compound; case; functional; Na displacement from the ideal lattice site, charge state 0 [Å]
corundum (Al2O3); aluminum-site sodium (NaAl); DFT-HSE06; 0.19